Computed values

According to r2SCAN, an O atom (bonded to 1 In and 2 Zn; 4.00 Å from the defect) at an O vacancy holding two H (charge +2; as one H on metal and a hydroxyl; the missing O was bonded to 2 In, 1 Ga and 1 Zn; nearest metals Ga at 1.9 Å, In at 2.2 Å, In at 2.6 Å, Zn at 2.6 Å and Zn at 3.5 Å) in low-density a-InGaZnO4 model with ρ = 4.75 g·cm⁻³ (remark: not checked against measurements; a learned potential made the glass; without the cell's charged background, about 0.2 eV higher per unit of positive charge; with the core hole its sign may differ) has an initial-state ΔBE(O 1s) vs. the O mean in the defect-free film of 0.06 eV and an O 1s binding energy shift in the initial-state approximation, relative to the same atom without the defect of 0.43 eV.